Simulation summary

r²SCAN run on Pd3AgTe (P2_1/m), (010) surface plane, 7.1 Å film finished: specific surface energy = 0.87 J m⁻²
r2SCAN+SOC run on Ba2Pd6AlSb (R-3m), (11-20) surface plane, 6.8 Å film (remark: doubtful: the cells may differ in a second way, such as a distortion that only some of them made, so their differences needn't come from the stated change) finished: electronic DOS in a window of about ±0.2 eV centered on the Fermi energy = 0.392 states/eV per atom
GGA-PBEsol run on Cd4Hg2Se3Te3 (P3m1), neutral Te-on-Se antisite defect (site 1 of 3), 36-atom cell, from the pure elements finished: formation energy = 0.27 eV
GGA-PBEsol run on calcium metagermanate perovskite (Pnma), Se dopant on an O site (4-fold site), 1 in 24 finished: substitution energy = 5.86 eV
GGA-PBEsol run on Ti2NbN3 (Immm), W dopant on a Ti site, under -2% of biaxial strain in the (010) plane, 25% W finished: cell length a = 2.951 angstrom, unit-cell edge length b = 4.373 angstrom, c lattice constant = 8.889 angstrom, average bond length at the dopant site (6 nearest neighbors) = 2.137 angstrom, per-atom volume change ΔV/V0 = 1.731 %
BEEF-vdW run on Mg4AgGa5 (P4/mmm), (101) surface plane, 8.9 Å film (remark: doubtful: the cells may differ in a second way, such as a distortion that only some of them made, so their differences needn't come from the stated change) finished: vacuum work function = 4.04 eV
HSE run on Pd5Sn (Cmmm), (100) surface, 8.0 Å film finished: electronic DOS in a window of about ±0.2 eV centered on the Fermi energy = 0.374 states/eV per atom
r²SCAN run on Cu2GeSe2Te (Imm2), (010) surface plane, 11.9 Å film finished: average nearest-neighbor distance ⟨dNN⟩ = 2.386 angstrom, slab thickness d between the centres of the outermost atoms = 10.17 angstrom, closest atom–atom distance = 2.334 angstrom
r²SCAN run on MgCd3S2Te2 (Cm), (010) surface, 10.9 Å film finished: electron affinity χ = 3.75 eV
r²SCAN run on Ni2Cu7 (P-31m), (10-10) surface plane, 7.5 Å film finished: specific surface energy = 2.13 J m⁻²
SevenNet-l3i5 (machine-learned potential) run on Ba2Pd4ZnAs3 (P-4m2), Au dopant on a Pd site (site 2 of 3), 1 in 16 finished: substitution energy = 0.62 eV
r2SCAN+rVV10 run on FePtCu2 (I-4m2), (100) surface, 3.7 Å film finished: theoretical bandgap = 0.00 eV